Ti_Al at the Σ3 (112)[1-10] STGB in L1₂ Al3Sc, solute coverage 0.61 atoms/nm² by GGA-PBEsol (remark: not checked against measurements) → segregation energy from the same sort of site in bulk Al3Sc (negative if bound) (most stable site) -1.25 eV